Computed values

Crystal; System; Method; Remark; Result
CH3NC(CH2)NCH3 on the (101) face of Al/Cu-terminated θ-CuAl2; -; rev-vdW-DF2; this method missed its lab check; formation energy relative to CH4(g), NH3(g) and H2(g) 3.63 eV
OOH on PF3-precovered Rh(111) (3.0 PF3/nm²); 1.01 nm² cell; RPBE//rev-vdW-DF2; "the same calculation in rev-vdW-DF2 missed its lab check on clean surfaces; an adsorbed state may be short-lived"; formation energy referenced to gas-phase H2O and H2 3.76 eV